Simulation summary

According to SCAN, Hf2TaNb2CN4 in Cm (remark: doubtful: it includes the strain energy of another functional's geometry) has an energy of mixing ΔE_mix (reference states: Hf2Nb3CN4 and Hf2Ta3CN4, both in space group Cm) of -13.07 meV atom⁻¹.